Calculated properties

formula	symmetry	theory	remark	result
monoclinic Ga14MgN16Tc	Cm, #8	DFT (r2SCAN)	the magnetic order is undecided	largest site-resolved magnetic moment 0.51 μB; spontaneous magnetization 0.03 T; energetic preference for ferromagnetism over the lowest-lying alternative ordering 0.0 meV per magnetic atom
ZrAgHg	Pnma	DFT (r2SCAN)	-	largest site-resolved magnetic moment 0.47 μB; spontaneous magnetization 0.00 T; absolute DOS spin polarization at EF 0.00 %; energetic preference for ferromagnetism over the lowest-lying alternative ordering -17 meV per magnetic atom
monoclinic As3GeV2	Cm, #8	DFT (r2SCAN)	-	largest site-resolved magnetic moment 0.80 μB; spontaneous magnetization 0.00 T; absolute DOS spin polarization at EF 0.00 %; energetic preference for ferromagnetism over the lowest-lying alternative ordering -8 meV per magnetic atom
cubic HfNi12Zn3	Im-3m, #229	DFT (r2SCAN)	-	largest site-resolved magnetic moment 0.42 μB; spontaneous magnetization 0.27 T; absolute DOS spin polarization at EF 54 %; energetic preference for ferromagnetism over the lowest-lying alternative ordering 24 meV per magnetic atom
monoclinic Bi23CmSe30S6	Cm, #8	r2SCAN+rVV10	the magnetic order is undecided	largest site-resolved magnetic moment 6.73 μB; spontaneous magnetization 0.05 T; energetic preference for ferromagnetism over the lowest-lying alternative ordering 0.0 meV per magnetic atom
BaAg23CdNi7F48	P-1	r2SCAN+U	-	largest site-resolved magnetic moment 1.69 μB; spontaneous magnetization 0.07 T; energetic preference for ferromagnetism over the lowest-lying alternative ordering -45.2 meV per magnetic atom
Mg7MnScGa8Al7O32	P1	DFT (r2SCAN)	the magnetic order is undecided	largest site-resolved magnetic moment 4.11 μB; spontaneous magnetization 0.11 T; energetic preference for ferromagnetism over the lowest-lying alternative ordering 0.0 meV per magnetic atom
triclinic CrF6Si	P-1, #2	r2SCAN+U+rVV10	the magnetic order is undecided	largest site-resolved magnetic moment 3.18 μB; spontaneous magnetization 0.52 T; energetic preference for ferromagnetism over the lowest-lying alternative ordering 0.0 meV per magnetic atom
rhombohedral Ir2Ni13O16	R-3m, #166	r2SCAN+U	-	largest site-resolved magnetic moment 1.70 μB; spontaneous magnetization 0.08 T; energetic preference for ferromagnetism over the lowest-lying alternative ordering -88 meV per magnetic atom
orthorhombic Fe4HgMn	Cmcm, #63	DFT (r2SCAN)	the magnetic order is undecided	largest site-resolved magnetic moment 3.72 μB; spontaneous magnetization 2.01 T; absolute DOS spin polarization at EF 54 %; energetic preference for ferromagnetism over the lowest-lying alternative ordering 2 meV per magnetic atom
tetragonal Hf2Si2Ti	P4/mbm, #127	DFT (r2SCAN)	-	largest site-resolved magnetic moment 0.66 μB; spontaneous magnetization 0.00 T; absolute DOS spin polarization at EF 0.00 %; energetic preference for ferromagnetism over the lowest-lying alternative ordering -29 meV per magnetic atom
orthorhombic AlCr2LiO8V2	C2221, #20	r2SCAN+U	-	largest site-resolved magnetic moment 2.36 μB; spontaneous magnetization 0.17 T; energetic preference for ferromagnetism over the lowest-lying alternative ordering -59 meV per magnetic atom
orthorhombic AgO4Ru2	Pnma, #62	DFT (r2SCAN)	-	largest site-resolved magnetic moment 0.83 μB; spontaneous magnetization 0.00 T; absolute DOS spin polarization at EF 0.00 %; energetic preference for ferromagnetism over the lowest-lying alternative ordering -18 meV per magnetic atom
NaO2	Cmcm	DFT (r2SCAN)	-	largest site-resolved magnetic moment 0.34 μB; spontaneous magnetization 0.00 T; energetic preference for ferromagnetism over the lowest-lying alternative ordering -5 meV per magnetic atom
L12 Al3Gd	-	DFT (r2SCAN)	-	largest site-resolved magnetic moment 7.19 μB; spontaneous magnetization 0.00 T; absolute DOS spin polarization at EF 0.00 %; energetic preference for ferromagnetism over the lowest-lying alternative ordering -50 meV per magnetic atom
alpha-Co3Sn2	-	DFT (r2SCAN)	the magnetic order is undecided	largest site-resolved magnetic moment 1.63 μB; spontaneous magnetization 0.64 T; absolute DOS spin polarization at EF 52 %; energetic preference for ferromagnetism over the lowest-lying alternative ordering 4 meV per magnetic atom
triclinic Cu3O4	P-1, #2	r2SCAN+U+rVV10	-	largest site-resolved magnetic moment 0.64 μB; spontaneous magnetization 0.00 T; energetic preference for ferromagnetism over the lowest-lying alternative ordering -49.4 meV per magnetic atom
monoclinic Ba3FeO12W2	C2/c, #15	r2SCAN+U	-	largest site-resolved magnetic moment 1.43 μB; spontaneous magnetization 0.00 T; energetic preference for ferromagnetism over the lowest-lying alternative ordering -1 meV per magnetic atom
tetragonal Gd5IrTe4	I4/m, #87	r2SCAN+rVV10	-	largest site-resolved magnetic moment 7.13 μB; spontaneous magnetization 0.00 T; absolute DOS spin polarization at EF 0.00 %; energetic preference for ferromagnetism over the lowest-lying alternative ordering -7 meV per magnetic atom
tetragonal NiPd4Pt2	I4/mmm, #139	DFT (r2SCAN)	-	largest site-resolved magnetic moment 1.11 μB; spontaneous magnetization 0.38 T; absolute DOS spin polarization at EF 61 %; energetic preference for ferromagnetism over the lowest-lying alternative ordering 38 meV per magnetic atom
tetragonal MnN4U2	I4/mmm, #139	DFT (r2SCAN)	the magnetic order is undecided	largest site-resolved magnetic moment 2.40 μB; spontaneous magnetization 0.00 T; absolute DOS spin polarization at EF 0.00 %
tetragonal Ba3O9RuSn2	P4/mmm, #123	DFT (r2SCAN)	the magnetic order is undecided	largest site-resolved magnetic moment 1.19 μB; spontaneous magnetization 0.12 T; absolute DOS spin polarization at EF 84 %; energetic preference for ferromagnetism over the lowest-lying alternative ordering 0.0 meV per magnetic atom
tetragonal Cd2NiTi5	P4mm, #99	DFT (r2SCAN)	-	largest site-resolved magnetic moment 0.33 μB; spontaneous magnetization 0.00 T; absolute DOS spin polarization at EF 0.00 %; energetic preference for ferromagnetism over the lowest-lying alternative ordering -5 meV per magnetic atom
rhombohedral CFe3Ga	R-3m, #166	DFT (r2SCAN)	-	largest site-resolved magnetic moment 2.29 μB; spontaneous magnetization 0.00 T; absolute DOS spin polarization at EF 0.00 %; energetic preference for ferromagnetism over the lowest-lying alternative ordering -117 meV per magnetic atom
monoclinic AlAs2FeO8	C2, #5	r2SCAN+U	-	largest site-resolved magnetic moment 3.84 μB; spontaneous magnetization 0.00 T; energetic preference for ferromagnetism over the lowest-lying alternative ordering -1 meV per magnetic atom
triclinic Al7LiS16V5	P1, #1	r2SCAN+rVV10	-	largest site-resolved magnetic moment 2.40 μB; spontaneous magnetization 0.07 T; energetic preference for ferromagnetism over the lowest-lying alternative ordering -14 meV per magnetic atom
cubic Cu4MnTh	F-43m, #216	DFT (r2SCAN)	-	largest site-resolved magnetic moment 4.14 μB; spontaneous magnetization 0.00 T; absolute DOS spin polarization at EF 0.00 %; energetic preference for ferromagnetism over the lowest-lying alternative ordering -8.6 meV per magnetic atom
Cs7Fe8Ge15O44(AsO4)	P1	r2SCAN+U	-	largest site-resolved magnetic moment 3.82 μB; spontaneous magnetization 0.00 T; energetic preference for ferromagnetism over the lowest-lying alternative ordering -4.4 meV per magnetic atom
tetragonal CrMgN4Ti2	I-4m2, #119	DFT (r2SCAN)	-	largest site-resolved magnetic moment 2.21 μB; spontaneous magnetization 0.32 T; absolute DOS spin polarization at EF 65 %; energetic preference for ferromagnetism over the lowest-lying alternative ordering 50 meV per magnetic atom
monoclinic O4TiV	C2/m, #12	r2SCAN+U	the magnetic order is undecided	largest site-resolved magnetic moment 0.72 μB; spontaneous magnetization 0.17 T; energetic preference for ferromagnetism over the lowest-lying alternative ordering 0.0 meV per magnetic atom
monoclinic AgO7S2	C2/c, #15	DFT (r2SCAN)	the magnetic order is undecided	largest site-resolved magnetic moment 0.52 μB; spontaneous magnetization 0.08 T; energetic preference for ferromagnetism over the lowest-lying alternative ordering 1 meV per magnetic atom
monoclinic Al3Fe2Ni	P2/m, #10	DFT (r2SCAN)	-	largest site-resolved magnetic moment 2.01 μB; spontaneous magnetization 0.00 T; absolute DOS spin polarization at EF 0.00 %; energetic preference for ferromagnetism over the lowest-lying alternative ordering -32 meV per magnetic atom